Calculated properties

Q: What does HSE06 on r²SCAN geometries give for an In atom (bonded to 5 O at 2.09 to 2.20 Å) in reduced-density amorphous InGaZnO4 (ρ = 5.53 g cm⁻³) (sample 7, generated by quenching, no defect introduced) (remark: such values missed their lab check, which had only other elements; a learned potential made the glass)?
A: The C_Q(¹¹⁵In) is 311 MHz.